Calculated properties

| formula | system | functional | remark | F···F separation in the transition state, a bond that is broken [Å] | minimum possible magnitude of the TS imaginary frequency [1/cm] |
|---|---|---|---|---|---|
| Si₀.₅Ge₀.₅(100)-(2×1), with one F on each dimer atom | etch step F2(g) → F (on a further Ge and a further Si) + F (on the site's own Si), with the surface's Ge-Si parted (the first reaction of F2 near the Si-Ge dimer bond of (*Ge)2(*GeF)SiF), near the site: one Ge atom starts bonded to F at 1.74, Si at 2.40, Si at 2.41, Si at 2.46 Å, 1.22 nm² cell | r2SCAN+rVV10 | one random arrangement of the alloy; the saddle may be that of another motion | 1.40 | 67 |